Si dangling bond (backed by two N and one O) with an added CH$_3$ near the Si$_4$O$_5$N$_2$/Si(001) interface, 1.9 Å into the amorphous Si4O5N2 from interface 1 by r2SCAN meta-GGA (remark: one site in one model; the site was built around H, so may be tight; a lower structure may be missing; not checked against measurements) → passivation reaction energy (negative if exothermic) exchanging atoms with graphite and H2 molecules (Fermi level at mid-gap of Si) -2.19 eV, energy change on passivation by CH$_4$, giving off 1/2 H$_2$, with the Fermi level at the centre of the silicon band gap (negative if energy is released) -0.95 eV
a Si dangling bond (backed by two O and one Si) with added CH3 near the interface of SiO2 on Si0.75Ge0.25(110) strained to Si, 1.4 Å into the amorphous SiO2 from interface 1 by HISS (remark: one site in one model; the site was built around H, so may be tight; a lower structure may be missing; not checked against measurements) → passivation reaction energy (negative if exothermic) exchanging atoms with graphite and H2 molecules (Fermi level at mid-gap of Si0.75Ge0.25) -2.27 eV, CH$_4$-based passivation reaction energy with 1/2 H$_2$ by-product (negative if exothermic), Fermi energy at mid-gap of Si$_{0.75}$Ge$_{0.25}$ -0.82 eV